amorphous In-Ga oxide (In:Ga = 1:5), O atom (neighbours Ga at 1.87 Å (which has 4 O), Ga at 1.88 Å (5 O), Ga at 1.91 Å (5 O)), defect-free, quenched sample 7, 1 eV broadening, energy scale calibrated to ZnO's measured peak | r2SCAN with a full core hole (remark: such values missed their lab check; a learned potential made the glass) | onset of the O K-edge absorption (where the cross-section reaches 0.25 Mb): 532.81 eV | centroid of the O K-edge absorption (over 528 to 548 eV): 538.98 eV | peak energy of the O K-edge absorption (1st of 3 peaks): 534.7 eV | peak energy of the O K-edge absorption (2nd of 3 peaks): 541.4 eV | peak energy of the O K-edge absorption (3rd of 3 peaks): 544.7 eV
amorphous In-Zn mixed oxide with a molar In-to-Zn ratio of 1:1, O atom (neighbours Zn at 1.95 Å (which has 4 O), In at 2.07 Å (5 O), In at 2.14 Å (6 O), In at 2.25 Å (5 O); 2.55 Å from the defect) at an O vacancy (charge 0; the missing O was bonded to 3 In and 1 Zn; nearest metals Zn at 1.6 Å, In at 2.0 Å, In at 2.0 Å, In at 2.9 Å and In at 3.1 Å), 1 eV broadening, energies calibrated against the measured ZnO peak | LAK with a full core hole on r2SCAN geometries (remark: such values missed their lab check; a learned potential made the glass) | onset of the O K-edge absorption (where the cross-section reaches 0.25 Mb): 531.68 eV | centroid of the O K-edge absorption (over 528 to 548 eV): 538.74 eV | peak energy of the O K-edge absorption (1st of 5 peaks): 534.9 eV | peak energy of the O K-edge absorption (2nd of 5 peaks): 537.1 eV | peak energy of the O K-edge absorption (3rd of 5 peaks): 540.2 eV | peak energy of the O K-edge absorption (4th of 5 peaks): 542.7 eV
a-InGaZnO (In:Ga:Zn = 3:2:1), O atom (neighbours In at 2.10 Å (which has 6 O), Ga at 2.13 Å (5 O), In at 2.17 Å (6 O), In at 2.18 Å (5 O)), pristine, quenched model 3, 1 eV broadening, energies calibrated against the measured ZnO peak | r2SCAN with a full core hole (remark: such values missed their lab check; a learned potential made the glass) | onset of the O K-edge absorption (where the cross-section reaches 0.25 Mb): 531.81 eV | centroid of the O K-edge absorption (over 528 to 548 eV): 538.20 eV | peak energy of the O K-edge absorption (1st of 3 peaks): 533.5 eV | peak energy of the O K-edge absorption (2nd of 3 peaks): 538.4 eV | peak energy of the O K-edge absorption (3rd of 3 peaks): 540.3 eV
amorphous Ga-Zn mixed oxide with a molar Ga-to-Zn ratio of 1:2, O atom (neighbours Ga at 1.82 Å (which has 4 O), Zn at 1.92 Å (4 O), Zn at 1.93 Å (4 O); 2.99 Å from the defect) at an O vacancy (charge 0; the missing O was bonded to 4 Zn; nearest metals Zn at 1.5 Å, Zn at 1.5 Å, Zn at 1.8 Å, Ga at 2.9 Å and Zn at 3.0 Å), 1 eV broadening, energies calibrated against the measured ZnO peak | r2SCAN with a full core hole (remark: such values missed their lab check; a learned potential made the glass) | onset of the O K-edge absorption (where the cross-section reaches 0.25 Mb): 532.17 eV | centroid of the O K-edge absorption (over 528 to 548 eV): 538.61 eV | peak energy of the O K-edge absorption (the only peak): 537.1 eV
amorphous In-Zn mixed oxide with a molar In-to-Zn ratio of 2:1, O atom (of those within 4 Å) whose 1s level changes most at an O vacancy (charge 0) | r2SCAN with half a core hole (remark: such values missed their lab check; a learned potential made the glass; some sites may ionize in a larger cell; some sites aren't minima in HSE06; some sites include a lasting rearrangement of the glass) | onset of the O K-edge absorption (where the cross-section reaches 0.25 Mb, with 1 eV broadening, calibrated to ZnO's measured peak, mean over 23 sites): 530.84 eV | onset of the O K-edge absorption (where the cross-section reaches 0.25 Mb, with 1 eV broadening, calibrated to ZnO's measured peak, lowest of 23 sites): 529.60 eV | onset of the O K-edge absorption (where the cross-section reaches 0.25 Mb, with 1 eV broadening, calibrated to ZnO's measured peak, highest of 23 sites): 532.12 eV | scatter (1σ) of the onset of the O K-edge absorption (over 23 sites): 0.52 eV | onset of the O K-edge absorption (where the cross-section reaches 0.25 Mb, with 1 eV broadening, calibrated to ZnO's measured peak, mean over the 7 sites where it's bonded to 3 In): 530.40 eV | onset of the O K-edge absorption (where the cross-section reaches 0.25 Mb, with 1 eV broadening, calibrated to ZnO's measured peak, mean over the 6 sites where it's bonded to 3 In and 1 Zn): 531.35 eV
a-InGaZnO (In:Ga:Zn = 2:3:1), O atom (neighbours Ga at 1.83 Å (which has 4 O), Zn at 1.89 Å (5 O), In at 2.16 Å (5 O); 2.97 Å from the defect) at an O vacancy (charge 0; the missing O was bonded to 2 In and 1 Ga; nearest metals Ga at 1.5 Å, In at 2.4 Å, In at 2.5 Å, Zn at 2.9 Å and Ga at 2.9 Å), 1 eV broadening, energies calibrated against the measured ZnO peak | LAK with a full core hole on r2SCAN geometries (remark: such values missed their lab check; a learned potential made the glass) | onset of the O K-edge absorption (where the cross-section reaches 0.25 Mb): 531.91 eV | centroid of the O K-edge absorption (over 528 to 548 eV): 538.36 eV | peak energy of the O K-edge absorption (1st of 4 peaks): 533.9 eV | peak energy of the O K-edge absorption (2nd of 4 peaks): 535.6 eV | peak energy of the O K-edge absorption (3rd of 4 peaks): 537.8 eV | peak energy of the O K-edge absorption (4th of 4 peaks): 540.3 eV
a-InGaZnO (In:Ga:Zn = 1:3:6), O atom (neighbours Zn at 1.92 Å (which has 4 O), Zn at 1.99 Å (4 O), Zn at 2.07 Å (5 O), In at 2.14 Å (5 O)), pristine, quenched model 7, 1 eV broadening, energies calibrated against the measured ZnO peak | LAK with a full core hole on r2SCAN geometries (remark: such values missed their lab check; a learned potential made the glass) | onset of the O K-edge absorption (where the cross-section reaches 0.25 Mb): 531.86 eV | centroid of the O K-edge absorption (over 528 to 548 eV): 538.61 eV | peak energy of the O K-edge absorption (1st of 3 peaks): 533.8 eV | peak energy of the O K-edge absorption (2nd of 3 peaks): 536.4 eV | peak energy of the O K-edge absorption (3rd of 3 peaks): 541.2 eV
amorphous In-Ga-Zn oxide (In:Ga:Zn = 2:1:3), O atom (neighbours Zn at 1.98 Å (which has 4 O), Ga at 2.00 Å (5 O), Zn at 2.05 Å (4 O), In at 2.28 Å (6 O)), defect-free, quenched sample 6, 1 eV broadening, energy scale calibrated to ZnO's measured peak | r2SCAN with half a core hole (remark: such values missed their lab check; a learned potential made the glass) | onset of the O K-edge absorption (where the cross-section reaches 0.25 Mb): 532.26 eV | centroid of the O K-edge absorption (over 528 to 548 eV): 538.33 eV | peak energy of the O K-edge absorption (1st of 2 peaks): 535.9 eV | peak energy of the O K-edge absorption (2nd of 2 peaks): 541.5 eV
amorphous In-Zn mixed oxide with a molar In-to-Zn ratio of 5:1, O atom (neighbours Zn at 2.03 Å (which has 5 O), In at 2.20 Å (5 O), In at 2.23 Å (5 O), In at 2.32 Å (6 O)), pristine, quenched model 4, 1 eV broadening, energies calibrated against the measured ZnO peak | LAK with a full core hole on r2SCAN geometries (remark: such values missed their lab check; a learned potential made the glass) | onset of the O K-edge absorption (where the cross-section reaches 0.25 Mb): 531.07 eV | centroid of the O K-edge absorption (over 528 to 548 eV): 538.04 eV | peak energy of the O K-edge absorption (1st of 4 peaks): 532.8 eV | peak energy of the O K-edge absorption (2nd of 4 peaks): 535.9 eV | peak energy of the O K-edge absorption (3rd of 4 peaks): 538.5 eV | peak energy of the O K-edge absorption (4th of 4 peaks): 542.6 eV
amorphous InGaZnO$_{4}$ generated with a cooling rate of 3 K/ps, O atom (of a hydroxyl; neighbours Ga at 1.88 Å (which has 4 O), Zn at 2.09 Å (4 O), Zn at 2.39 Å (4 O); H at 0.974 Å; 0.97 Å from the defect) at interstitial H (charge +1; as a hydroxyl; nearest metals Zn at 2.6 Å, Ga at 2.6 Å, Zn at 2.7 Å, In at 2.8 Å and In at 3.2 Å), 1 eV broadening, energies calibrated against the measured ZnO peak | r2SCAN with half a core hole (remark: such values missed their lab check; a learned potential made the glass; includes a lasting rearrangement of the glass) | onset of the O K-edge absorption (where the cross-section reaches 0.25 Mb): 534.06 eV | centroid of the O K-edge absorption (over 528 to 548 eV): 540.17 eV | peak energy of the O K-edge absorption (1st of 2 peaks): 538.1 eV | peak energy of the O K-edge absorption (2nd of 2 peaks): 540.8 eV
amorphous In-Ga mixed oxide with a molar In-to-Ga ratio of 2:1, O atom (neighbours Ga at 1.80 Å (which has 4 O), Ga at 1.92 Å (5 O), In at 2.16 Å (6 O)), pristine, quenched model 5, 1 eV broadening, energies calibrated against the measured ZnO peak | LAK with a full core hole on r2SCAN geometries (remark: such values missed their lab check; a learned potential made the glass) | onset of the O K-edge absorption (where the cross-section reaches 0.25 Mb): 532.13 eV | centroid of the O K-edge absorption (over 528 to 548 eV): 538.72 eV | peak energy of the O K-edge absorption (1st of 4 peaks): 534.3 eV | peak energy of the O K-edge absorption (2nd of 4 peaks): 535.7 eV | peak energy of the O K-edge absorption (3rd of 4 peaks): 540.2 eV | peak energy of the O K-edge absorption (4th of 4 peaks): 546.9 eV
a-InGaZnO (In:Ga:Zn = 2:1:2), O atom (neighbours Ga at 1.93 Å (which has 3 O), In at 2.06 Å (5 O), In at 2.08 Å (4 O); 2.99 Å from the defect) at an O vacancy (charge 0; the missing O was bonded to 1 In, 1 Ga and 1 Zn; nearest metals Ga at 1.7 Å, Zn at 1.8 Å, Zn at 2.6 Å, In at 2.9 Å and Ga at 3.7 Å), 1 eV broadening, energies calibrated against the measured ZnO peak | LAK with a full core hole on r2SCAN geometries (remark: such values missed their lab check; a learned potential made the glass) | onset of the O K-edge absorption (where the cross-section reaches 0.25 Mb): 531.06 eV | centroid of the O K-edge absorption (over 528 to 548 eV): 538.23 eV | peak energy of the O K-edge absorption (1st of 2 peaks): 534.5 eV | peak energy of the O K-edge absorption (2nd of 2 peaks): 539.0 eV
amorphous Ga-Zn oxide (Ga:Zn = 2:1), O atom (neighbours Ga at 1.88 Å (which has 4 O), Ga at 1.93 Å (5 O), Zn at 1.94 Å (4 O)), defect-free, quenched sample 6, 1 eV broadening, energy scale calibrated to ZnO's measured peak | r2SCAN with a full core hole (remark: such values missed their lab check; a learned potential made the glass) | onset of the O K-edge absorption (where the cross-section reaches 0.25 Mb): 532.44 eV | centroid of the O K-edge absorption (over 528 to 548 eV): 538.61 eV | peak energy of the O K-edge absorption (1st of 3 peaks): 534.0 eV | peak energy of the O K-edge absorption (2nd of 3 peaks): 536.8 eV | peak energy of the O K-edge absorption (3rd of 3 peaks): 540.2 eV
amorphous Ga-Zn mixed oxide with a molar Ga-to-Zn ratio of 1:1, O atom (neighbours Ga at 1.82 Å (which has 3 O), Ga at 1.89 Å (4 O), Zn at 1.93 Å (3 O); 2.92 Å from the defect) at an O vacancy (charge +2; the missing O was bonded to 2 Ga and 2 Zn; nearest metals Ga at 2.5 Å, Zn at 2.6 Å, Zn at 3.0 Å, Ga at 3.1 Å and Zn at 3.1 Å), 1 eV broadening, energies calibrated against the measured ZnO peak | r2SCAN with a full core hole (remark: such values missed their lab check; a learned potential made the glass) | onset of the O K-edge absorption (where the cross-section reaches 0.25 Mb): 532.64 eV | centroid of the O K-edge absorption (over 528 to 548 eV): 538.80 eV | peak energy of the O K-edge absorption (1st of 2 peaks): 533.9 eV | peak energy of the O K-edge absorption (2nd of 2 peaks): 538.6 eV
amorphous Ga-Zn mixed oxide with a molar Ga-to-Zn ratio of 1:5, O atom (of a hydroxyl; neighbours Zn at 2.02 Å (which has 4 O), Zn at 2.06 Å (5 O), Zn at 2.06 Å (4 O); H at 0.975 Å; 0.97 Å from the defect) at interstitial H (charge +1; as a hydroxyl; nearest metals Zn at 2.4 Å, Zn at 2.4 Å, Zn at 2.5 Å, Zn at 2.6 Å and Zn at 2.8 Å), 1 eV broadening, energies calibrated against the measured ZnO peak | LAK with a full core hole on r2SCAN geometries (remark: such values missed their lab check; a learned potential made the glass; includes a lasting rearrangement of the glass) | onset of the O K-edge absorption (where the cross-section reaches 0.25 Mb): 533.78 eV | centroid of the O K-edge absorption (over 528 to 548 eV): 539.30 eV | peak energy of the O K-edge absorption (1st of 3 peaks): 536.1 eV | peak energy of the O K-edge absorption (2nd of 3 peaks): 538.5 eV | peak energy of the O K-edge absorption (3rd of 3 peaks): 544.3 eV
amorphous In-Zn oxide (In:Zn = 1:2), O atom (neighbours Zn at 1.94 Å (which has 4 O), Zn at 2.03 Å (3 O), In at 2.11 Å (5 O), Zn at 2.22 Å (5 O); 3.25 Å from the defect) at an O vacancy (charge 0; the missing O was bonded to 3 In and 2 Zn; nearest metals Zn at 1.6 Å, In at 1.9 Å, In at 2.4 Å, Zn at 2.4 Å and In at 2.7 Å), 1 eV broadening, energy scale calibrated to ZnO's measured peak | r2SCAN with half a core hole (remark: such values missed their lab check; a learned potential made the glass; includes a lasting rearrangement of the glass) | onset of the O K-edge absorption (where the cross-section reaches 0.25 Mb): 531.20 eV | centroid of the O K-edge absorption (over 528 to 548 eV): 538.64 eV | peak energy of the O K-edge absorption (1st of 3 peaks): 534.6 eV | peak energy of the O K-edge absorption (2nd of 3 peaks): 537.7 eV | peak energy of the O K-edge absorption (3rd of 3 peaks): 542.6 eV
amorphous Ga-Zn mixed oxide with a molar Ga-to-Zn ratio of 5:1, O atom (neighbours Ga at 1.77 Å (which has 4 O), Ga at 1.79 Å (4 O)), pristine, quenched model 2, 1 eV broadening, energies calibrated against the measured ZnO peak | r2SCAN with a full core hole (remark: such values missed their lab check; a learned potential made the glass) | onset of the O K-edge absorption (where the cross-section reaches 0.25 Mb): 531.59 eV | centroid of the O K-edge absorption (over 528 to 548 eV): 538.36 eV | peak energy of the O K-edge absorption (1st of 3 peaks): 534.0 eV | peak energy of the O K-edge absorption (2nd of 3 peaks): 536.6 eV | peak energy of the O K-edge absorption (3rd of 3 peaks): 542.2 eV
amorphous In-Zn mixed oxide with a molar In-to-Zn ratio of 1:3, O atom (neighbours Zn at 1.88 Å (which has 3 O), Zn at 1.95 Å (4 O), In at 2.10 Å (5 O)), pristine, quenched model 6, 1 eV broadening, energies calibrated against the measured ZnO peak | LAK with a full core hole on r2SCAN geometries (remark: such values missed their lab check; a learned potential made the glass) | onset of the O K-edge absorption (where the cross-section reaches 0.25 Mb): 531.29 eV | centroid of the O K-edge absorption (over 528 to 548 eV): 538.37 eV | peak energy of the O K-edge absorption (1st of 5 peaks): 533.5 eV | peak energy of the O K-edge absorption (2nd of 5 peaks): 534.9 eV | peak energy of the O K-edge absorption (3rd of 5 peaks): 537.0 eV | peak energy of the O K-edge absorption (4th of 5 peaks): 542.1 eV
a-InGaZnO (In:Ga:Zn = 1:4:1), O atom (neighbours Ga at 1.83 Å (which has 4 O), Ga at 1.99 Å (5 O), Zn at 2.09 Å (4 O); 3.23 Å from the defect) at an O vacancy (charge 0; the missing O was bonded to 2 Ga and 1 Zn; nearest metals Zn at 1.3 Å, Ga at 1.5 Å, Ga at 2.9 Å, Ga at 3.2 Å and Ga at 3.3 Å), 1 eV broadening, energies calibrated against the measured ZnO peak | LAK with a full core hole on r2SCAN geometries (remark: such values missed their lab check; a learned potential made the glass) | onset of the O K-edge absorption (where the cross-section reaches 0.25 Mb): 531.69 eV | centroid of the O K-edge absorption (over 528 to 548 eV): 538.46 eV | peak energy of the O K-edge absorption (1st of 3 peaks): 533.8 eV | peak energy of the O K-edge absorption (2nd of 3 peaks): 539.1 eV | peak energy of the O K-edge absorption (3rd of 3 peaks): 544.2 eV
amorphous In-Ga-Zn oxide (In:Ga:Zn = 1:1:2), O atom (of those within 4 Å) whose 1s level changes most at an O vacancy (charge +2) | r2SCAN with half a core hole (remark: such values missed their lab check; a learned potential made the glass; some sites aren't minima in HSE06; most sites include a lasting rearrangement of the glass) | onset of the O K-edge absorption (where the cross-section reaches 0.25 Mb, with 1 eV broadening, calibrated to ZnO's measured peak, mean over the 3 sites where it's bonded to 2 In and 2 Zn): 531.54 eV | onset of the O K-edge absorption (where the cross-section reaches 0.25 Mb, with 1 eV broadening, calibrated to ZnO's measured peak, mean over the 3 sites where it's bonded to 1 In, 1 Ga and 1 Zn): 531.48 eV | onset of the O K-edge absorption (where the cross-section reaches 0.25 Mb, with 1 eV broadening, calibrated to ZnO's measured peak, mean over the 5 sites where it's bonded to 1 In, 1 Ga and 2 Zn): 531.81 eV | centroid of the O K-edge absorption (over 528 to 548 eV, with 1 eV broadening, calibrated to ZnO's measured peak, mean over 35 sites): 538.72 eV | centroid of the O K-edge absorption (over 528 to 548 eV, with 1 eV broadening, calibrated to ZnO's measured peak, lowest of 35 sites): 538.17 eV | centroid of the O K-edge absorption (over 528 to 548 eV, with 1 eV broadening, calibrated to ZnO's measured peak, highest of 35 sites): 539.37 eV